Calculated properties

C₂₄H₂₄BN (I4̄2m, tetragonal)
functional: r2SCAN+rVV10
closest H–N contact distance: 1.02 Å
closest C–H contact distance: 1.08 Å
distance between nearest carbon atoms: 1.39 Å
closest C–B contact distance: 1.64 Å

Y3Ga4Al4 (Immm)
functional: r²SCAN
ρ: 4.97 g/cc

CrP₄O₁₂ (P2₁, monoclinic)
functional: HSE
max abs(m) in Cr atomic spheres: 1.78 Bohr magnetons

ScMn₃Pt₁₂ (P4/mmm, tetragonal)
functional: r²SCAN
μ0M: 0.66 T
spin polarization at EF: 17 %